crystal & space group & case & functional & remark & result \\
\hline
VTa$_3$O$_{10}$ & Amm2 & +4.5% shear strain between [001] and [100] & r²SCAN & doubtful & average electron effective mass 1.81 m_0 \\
ordered Si$_{0.5}$Ge$_{0.3}$Sn$_{0.2}$ & R3m & - & GFN1-xTB (tight binding) & without LO-TO splitting & top zone-centre optical mode 420 cm-1 \\
ordered Ta$_{0.75}$Nb$_{0.25}$C & Cmmm & - & MACE-MPA-0 (machine-learned potential) & - & bulk modulus B$_0$ 373 GPa \\
Ni$_{12}$PtCoMn$_2$ & I4/mmm & - & WC & - & total magnetic moment per atom 0.96 μB per atom \\